{"compound": "SiCl₄ adsorption on isolated single-layer h-BN without a substrate", "system": "non-dissociative adsorption, θ = 0.74 nm⁻²", "method": "RPA@PBEsol//r2SCAN+rVV10", "remark": "not checked against measurements", "binding energy to the surface (negative if bound) [eV]": -0.29}
{"compound": "bare (110) face of tungsten", "system": "full inhibitor layer of iodoethane (bound by EtI → C2H4* + I* + ½ H2), in-plane cell area 1.48 nm², areal density of 2.7 molecules/nm²", "method": "optB88-vdW//r2SCAN+rVV10", "remark": "r2SCAN+rVV10 missed its lab check on layers' densities and losses; the first product reacted further", "mean ΔE_rxn per molecule [eV]": -2.69, "reaction energy of putting back the most weakly held molecule [eV]": -2.36}
{"compound": "anatase modification of TiO₂", "system": "epitaxial (112) film at +3% misfit strain, C2/c symmetry, undistorted anatase axes with a ≤ b, single-domain state at 0 K, strain held fixed", "method": "DFT-PBEsol", "remark": "the same calculation in r2SCAN+rVV10 missed its lab check", "effective dielectric constant perpendicular to the film plane over a ±1 MV/cm field range": 53.8, "out-of-plane ΔP at 1 MV/cm [μC/cm²]": 4.67, "energy stored per unit volume at a through-thickness field of 1 MV/cm [J/cm³]": 2.33}
{"compound": "CaTiO₃-based perovskite alloy with 6 Y on the Ca sublattice and 6 Al on the Ti sublattice per 8 formula units", "system": "one quasi-random cell, stress-free, space group Pm", "method": "DD-PBE0 on r2SCAN+rVV10 geometries", "remark": "not checked against measurements", "calculated band gap Eg [eV]": 5.18}
{"compound": "w-AlN:In with In at 16.7% of cation sites", "system": "(0001) film, equibiaxial strain +1%, one SQS realization, cell contents Al₄₀In₈N₄₈", "method": "HSE06 on r2SCAN+rVV10 geometries", "remark": "this method missed its lab check", "calculated band gap Eg (counting any defect levels) [eV]": 4.06}
{"compound": "o-Hf₀.₅Zr₀.₅O₂(100)/a-Al₂O₃ heterostructure", "system": "Zr atom (bonded to 7 O at 1.99 to 2.53 Å; 1.1 Å into the orthorhombic Hf0.5Zr0.5O2 from the interface) in a stack", "method": "HSE06 ΔSCF", "remark": "atoms' shifts narrowly missed their lab check; one small model of the interface; the alloy is an ordered stand-in", "Zr 3d CLS (ref. mean BE inside o-Hf₀.₅Zr₀.₅O₂) [eV]": -0.06}
{"compound": "monoclinic Ga₂O₃", "system": "oxygen–gallium divacancy, 0 charge state, total spin 1/2, 4-fold coordinated Ga site (mean Ga–O distance 1.84 Å) and 3-fold coordinated O site (mean O–Ga distance 1.91 Å), approximate point group Cs", "method": "PBEsol on HSE06 geometries", "total gallium spin population [electrons]": -0.01, "total oxygen spin population [electrons]": 1.01}
{"compound": "dissociation of an isolated OsOCl₂ molecule into OsOCl and Cl⁻ upon capture of a free electron", "method": "CCSD(T)//ωB97X-D3(BJ)", "remark": "not checked against measurements; some of this molecule's thresholds have a large triples correction; includes a large, rough spin-orbit shift", "Eth (thermochemical, 0 K) [eV]": 0.14}
{"compound": "gas-phase dissociative ionization e⁻ + CoCp(CO)(N2) → CoCp(CO) + N2⁺ + 2 e⁻", "method": "B2GP-PLYP-D3(BJ)//ωB97X-D3(BJ)", "remark": "not checked against measurements; a ground state's spin is unsure", "Eth (thermochemical, 0 K) [eV]": 16.66}
{"compound": "Pca21-phase ZrO₂ doped with 6.25% Gd and 3.12% Ge (cation-site basis) and containing 1.56% compensating O vacancies (O-site basis)", "system": "cell and ions relaxed to zero stress, single Zr₂₉Gd₂GeO₆₃ SQS cell, single-domain state, 1 along the long axis, 3 along P measured from the fluorite phase", "method": "DFT-HSE06", "remark": "not checked against measurements; functionals disagree widely", "e33 [C m⁻²]": -0.76}
{"compound": "initially bare Cu(110), after adsorbing 5.6 H per nm²", "system": "removal of one surface atom as CuH(g), 0.72 nm² cell", "method": "RPBE//r2SCAN+rVV10", "remark": "not checked against measurements; an upper bound", "removal energy of the most easily removed site found, with surface species providing any ligands [eV]": 2.70}
{"compound": "H-terminated Si₀.₅Ge₀.₅(100)-(2×1) with one H per dimer atom", "system": "etch step (*GeH)(*Si)2SiH + HF(g) → (*Si)2SiHF + *GeH2 (HF breaking the Si-Ge dimer bond), Si site, nearest neighbors before the step: H 1.49 Å, Si 2.35 Å, Si 2.36 Å, Ge 2.46 Å, bond broken: 2.46 Å, cell area: 1.22 nm²", "method": "r2SCAN+rVV10", "remark": "one random arrangement of the alloy", "out-of-plane dipole change per cell at the transition state (relative to the surface before reaction, positive outwards) [e Å]": -0.04, "transition-state Hirshfeld charge of the reacting germanium atom [e]": 0.00, "transition-state Hirshfeld charge of the reacting silicon atom [e]": 0.16, "transition-state Hirshfeld charge of the reacting fluorine atom [e]": -0.11, "transition-state Hirshfeld charge of the reacting hydrogen atom [e]": 0.10, "change Δp in the outward component of the cell's electric dipole moment from the starting surface to the final state with products adsorbed [e Å]": -0.10}
{"compound": "reaction AlCpCl2* → AlCpCl* + Cl* on Al-terminated Al3Ta(110)", "method": "harmonic transition-state theory on RPBE//rev-vdW-DF2", "lg(k_fwd/s⁻¹) at 200 °C": 10.0, "lg(k_fwd/s⁻¹) at 300 °C": 10.6, "lg(k_fwd/s⁻¹) at 400 °C": 11.0, "log10(k_rev/s⁻¹) at 300 °C, per site at unit coverages": 12.7, "log10 of the fraction of gas-phase collisions with the surface that lead to reaction at 300 °C": 0.0}
{"compound": "AlN (wurtzite), Zn content 8.33% and Ti content 8.33% of cation sites", "system": "(0001) film, equibiaxial strain -1%, one SQS realization, cell contents Al₄₀Zn₄Ti₄N₄₈", "method": "DFT-PBEsol", "remark": "the same calculation in r2SCAN+rVV10 missed its lab check", "εxx^∞ (x ⊥ c)": 5.10, "ε∞ parallel to c": 5.59}
{"compound": "bare RuAl(110)", "system": "surface Al atom (bonded to 6 Ru and 2 Al, and to O of the adsorbate; 0.2 Å above the adsorbate-free surface's top heavy atom) beside reacted AlMe2(OiPr) (split into C4H10AlO (on Al and Ru) and CH3 (on Ru)), coverage 1.00 per nm²", "method": "PBEsol ΔSCF on r2SCAN+rVV10 geometries", "remark": "its lab check passed, but had no case like this; other products may be lower", "Al 2p3/2 chemical shift referenced to the substrate's own Al 2p3/2 line [eV]": 0.69}
{"compound": "Ge + Sr system (two neutral atoms in free space)", "system": "b = 0 trajectory on the lowest electronic state found, as a function of relative translational energy", "method": "scalar-relativistic Hartree-Fock", "remark": "not checked against measurements", "apsis of the collision at 1 eV [Å]": 2.322, "apsis of the collision at 3 eV [Å]": 2.138, "apsis of the collision at 10 eV [Å]": 1.766, "apsis of the collision at 30 eV [Å]": 1.432, "apsis of the collision at 100 eV [Å]": 1.109, "apsis of the collision at 300 eV [Å]": 0.841}
{"compound": "a-InGaZnO₄ (low density, 4.75 g/cc)", "system": "Ga atom (bonded to 4 O; 3.19 Å from the defect) at an O vacancy holding two H (charge 0; as two H on metals; the missing O was bonded to 2 In and 1 Ga; nearest metals Ga at 1.7 Å, In at 2.0 Å, In at 2.4 Å, Ga at 3.3 Å and Zn at 3.8 Å)", "method": "DFT-r2SCAN", "remark": "such values missed their lab check; a learned potential made the glass", "NQCC C_Q for Ga-71 [MHz]": 11.6, "quadrupole asymmetry parameter η": 0.75}
{"compound": "HfF₄ adsorption complex on fully NH-terminated TiN(111), the NH sitting in the following N layer positions", "system": "non-dissociative adsorption, θ = 1.08 nm⁻²", "method": "r2SCAN+rVV10", "remark": "an idealized termination", "surface distortion energy [eV]": 0.77, "adsorbate preparation energy [eV]": 2.88, "interaction energy of the strained adsorbate and surface in the distortion/interaction analysis [eV]": -5.11, "nonlocal dispersion contribution to the adsorption energy [eV]": -0.44, "ΔZPE of adsorption [eV]": 0.02, "maximum harmonic frequency of the adsorbate [cm⁻¹]": 622}
{"compound": "amorphous InGaZnO_x (In/Ga/Zn molar ratio 1/2/1)", "system": "O atom (bonded to 1 In, 2 Ga and 1 Zn; 2.86 Å from the defect) at an O vacancy (charge +2; the missing O was bonded to 2 Ga and 1 Zn; nearest metals Zn at 2.2 Å, Ga at 2.3 Å, Ga at 2.6 Å, Zn at 3.3 Å and Zn at 3.5 Å)", "method": "DFT-r2SCAN", "remark": "not checked against measurements; a learned potential made the glass; without the cell's charged background, about 0.2 eV higher per unit of positive charge; with the core hole its sign may differ", "initial-state O 1s binding energy relative to the average for oxygen in the defect-free film [eV]": 0.75, "O 1s binding energy shift without final-state effects, relative to the same atom in the absence of the defect [eV]": 0.14}
{"compound": "polar orthorhombic (Pca21) HfO₂ with Al on 6.25% of the cation sites and compensating vacancies on 1.56% of the O sites", "system": "(111) epitaxial film, biaxial strain of -2%, alloy modelled by one Hf₃₀Al₂O₆₃ SQS, spatially uniform switching by oxygen transit through the metal planes, via Pbcm", "method": "DFT-PBEsol", "remark": "not checked against measurements; the polar phase is strongly distorted", "barrier height for polarization switching [meV per formula unit]": 138.0, "energy of the switched state relative to the initial state, with the dopant sites unchanged [meV per formula unit]": 10.1, "Ps = ΔP/2 along the c axis [μC/cm²]": 76.6}
{"compound": "near-interface oxygen vacancy in a-Al₂O₃/a-InGa₃Zn₂O₈", "system": "0.3 Å from interface 1 in a-InGa₃Zn₂O₈, coordinated by 1 Al, 1 Ga and 1 Zn", "method": "HISS", "remark": "one site in one model; a metastable level in HSE06; not converged with the cell's size; the same calculation in HSE06 missed its lab check", "E(+1/0) − EV, with EV of amorphous InGa₃Zn₂O₈ [eV]": 2.69}
{"compound": "Zr-substituted perovskite SrTiO₃ (5 Zr on Ti sites per 8 formula units)", "system": "one SQS supercell, lattice and ions fully relaxed", "method": "DFT-PBEsol", "remark": "not checked against measurements", "energy with respect to 0.375 SrTiO₃ + 0.625 SrZrO₃ in their perovskite phases [meV per formula unit]": 68.4}
{"compound": "O + F system (two neutral atoms in free space)", "system": "spin treatment: unrestricted, state: lowest found", "method": "scalar-relativistic Hartree-Fock", "remark": "the basis may hold a barely bound electron too tightly; unlike r2SCAN's", "number of spin-up minus spin-down electrons with the atoms 0.7 Å apart": 3}
{"compound": "hexagonal Ti", "space_group": "P6₃/mmc, hexagonal", "system": "Mg_Ti at the (0001) I2 stacking fault", "method": "DFT-r2SCAN", "remark": "not checked against measurements; this method probably overstates the magnetism", "ΔE_seg (site adjacent to the fault plane, nearest position, negative = segregation favored) [eV]": -0.208}